First-principles data

Si(100)-(2×1), with one H on each dimer atom, carrying the product of Si-H* + Ru(C6H6)(chd) → Si-Ru(C6H6)(chd·H)*, H2 adsorbed, 1.18 nm² cell, gas at 10 Pa by transition-state theory on ωB97M-V//r2SCAN+rVV10 (remark: not checked against measurements) => log10 θeq of the intact molecule at 250 °C, neglecting reactions -6.9
methylated a-SiO2 (SiOCH model) with 2.8 Si-CH3 and 1.4 OH per nm², bis(1-dimethylamino-2-propoxo)nickel adsorbed, 1.45 nm² cell, gas at 10 Pa by transition-state theory on optB88-vdW//r2SCAN+rVV10 (remark: not checked against measurements; one patch of a glass that a learned potential made; the slab may have a lower form) => log10 θeq of the intact molecule at 250 °C, neglecting reactions -0.6
TiN(111), with a full layer of O in the places of the next N, and H on one O in three, carrying the product of O-H* + Ru(EtCp)(NC4H4) → O-Ru(EtCp)* + pyrrole, H2 adsorbed, 0.93 nm² cell, gas at 10 Pa by transition-state theory on optB88-vdW//r2SCAN+rVV10 (remark: not checked against measurements; the precursor's own reaction is doubtful) => log10 θeq of the intact molecule at 250 °C, neglecting reactions -7.4
molybdenum (110) surface with an ordered (2×1) oxygen adlayer in three-fold hollows at half-monolayer coverage, tetrakis(dimethylamido)hafnium adsorbed on a full inhibitor layer of butanethiol (bound by BuSH → C4H9S* + ½ H2; 5.0 per nm²), 1.82 nm² cell, gas at 10 Pa by transition-state theory on optB88-vdW//r2SCAN+rVV10 (remark: not checked against measurements; with estimated vibrations) => log10 θeq of the intact molecule at 250 °C, neglecting reactions -7.0
a-Si3N4 slab terminated by NH2 (4.3 nm⁻²) and NH (4.3 nm⁻²), Si(NCO)4 adsorbed, 1.16 nm² cell, gas at 10 Pa by transition-state theory on ωB97M-V//r2SCAN+rVV10 (remark: not checked against measurements; one patch of a glass that a learned potential made; the slab has a lower form) => log10 θeq of the intact molecule at 250 °C, neglecting reactions -5.9
clean (110) surface of tungsten, H2 adsorbed on a full inhibitor layer of 2,2,6,6-tetramethyl-3,5-heptanedione (enol) (bound by Hthd → C11H19O2* + ½ H2; 1.3 per nm²), 1.48 nm² cell, gas at 10 Pa by transition-state theory on r2SCAN+rVV10 (remark: this method missed its lab check on layers' densities and losses) => log10 θeq of the intact molecule at 250 °C, neglecting reactions -7.1
amorphous HfO2 at an OH density of 6.7 per nm² with adsorbed Mo(cht)(CO)2*, formed by loss of CO from Mo(cht)(CO)3, H2 adsorbed, 1.19 nm² cell, gas at 10 Pa by transition-state theory on HSE06-D3(BJ)//r2SCAN+rVV10 (remark: not checked against measurements; one patch of a glass that a learned potential made; the precursor's own reaction is doubtful; the reference surface relaxed to a lower form) => log10 θeq of the intact molecule at 250 °C, neglecting reactions -7.8
amorphous MoO3 with 4.1 OH per nm² (a model of molybdenum's native oxide), carrying the product of MoOCl4 → MoOCl3* + Cl*, H2 adsorbed, 1.46 nm² cell, gas at 10 Pa by transition-state theory on optB88-vdW//r2SCAN+rVV10 (remark: not checked against measurements; one patch of a glass that a learned potential made; the precursor's own reaction is doubtful) => log10 θeq of the intact molecule at 250 °C, neglecting reactions -6.6